Computed values

## H-transfer step from adsorbed CHNH2 to the Mo(321) surface, CHNH2* → CNH2* + H*
RPBE//rev-vdW-DF2 results
remark: not checked against measurements
reaction energy (each species adsorbed separately): -0.57 eV

## Cl-transfer step from adsorbed SiHCl3 to the Ru(0001) surface, SiHCl3* → SiHCl2* + Cl*
RPBE//rev-vdW-DF2 results
remark: not checked against measurements
reaction energy (each species adsorbed separately): -2.73 eV

## alpha-cristobalite SiO2 (101) surface, single silanol coverage 4.9 /nm², reaction O-BCl2* + NH3 → O-BCl(NH2)* + HCl (co-reactant's ligand exchange; following O-H* + BCl3 → O-BCl2* + HCl; the grafted B is bonded to one O of the surface), in-plane supercell area 1.63 nm²
RPBE//r²SCAN+rVV10 results
remark: not checked against measurements; other bonds change too
reaction energy (from the separated reactants to the separated products): -0.43 eV

## the reaction Rh(EtCp)(chd)* + O* → Rh(cyclo[CH2CHCHCHCHCH])(EtCp)* + OH* on Rh(211), chd: 1,3-cyclohexadiene
RPBE//rev-vdW-DF2 results
remark: this method puts whole depositions too far uphill; a bond is so stretched that an adsorbate may be little more than its pieces
reaction energy (each species adsorbed separately): -1.89 eV

## the reaction CCO* → CO* + C* on Ir(111) precovered with 3.9 CO per nm², 1.03 nm² cell
rev-vdW-DF2 results
remark: not checked against measurements
reaction energy (each species adsorbed separately): -0.51 eV